DFT results

Formula & Symmetry & System & Functional & Remark & Surface energy [J/m²] \\
\hline
Ir₂ZnGa & P4/mmm, #123 & (110) surface plane, 12.7 Å thin film & MACE-MPA-0 (machine-learned potential) & - & 1.8 \\
CoPtCu₄ & P3̄m1, #164 & (101̄0) surface plane, 6.7 Å thin film & DFT-r2SCAN & - & 1.8 \\
W3Mo & P4/nmm & (100) surface, 9.4 Å film & r2SCAN+SOC & doubtful: it includes the strain energy of another functional's geometry & 4.2 \\
PdIn2 & I4/mcm & (100) surface, 9.8 Å film & r2SCAN+D3(BJ) & - & 1.1 \\
LaRhPdSbAs & P4/nmm, #129 & (100) surface plane, 17.9 Å thin film & HSE12 & doubtful: it includes the strain energy of another functional's geometry & 1.2 \\
VCr2Mn & F-43m & (110) surface, 6.0 Å film & DFT-PBEsol & doubtful & 3.5 \\
L12 titanium trialuminide & Pm3̄m, #221 & (111) surface plane, 4.6 Å thin film & DFT-HSE06 & doubtful: it includes the strain energy of another functional's geometry & 1.3 \\
HfTi₂Sb & Cmcm, #63 & (110) surface plane, 7.6 Å thin film & DFT-PBEsol & - & 2.2 \\
VMo₄ & C2/m, #12 & (001) surface plane, 10.7 Å thin film & DFT-HSE06 & doubtful: it includes the strain energy of another functional's geometry & 3.5 \\
Pt₂Pd₇ & P3̄1m, #162 & (112̄0) surface plane, 7.1 Å thin film & HISS & doubtful: it includes the strain energy of another functional's geometry & 1.6 \\
MoPt₃ & Pmmm, #47 & (110) surface plane, 9.0 Å thin film & DFT-HSE06 & doubtful: it includes the strain energy of another functional's geometry & 2.0 \\
BaUTe₄ & C2/m, #12 & (100) surface plane, 6.1 Å thin film & DFT-PBEsol & - & 0.4 \\
RuCuGa₂ & P4/mmm, #123 & (110) surface plane, 8.8 Å thin film & DFT-HSE06 & doubtful: it includes the strain energy of another functional's geometry & 1.3 \\
TiNbO4 & I41md & (110) surface, 9.4 Å film & DFT-r2SCAN & - & 0.9 \\
Fe2Co3Ga & P-3m1 & (10-10) surface, 3.4 Å film & DFT-r2SCAN & - & 2.6 \\
RuNi₄Al₅ & P4/m, #83 & (101) surface plane, 10.7 Å thin film & MACE-MPA-0 (machine-learned potential) & - & 2.2 \\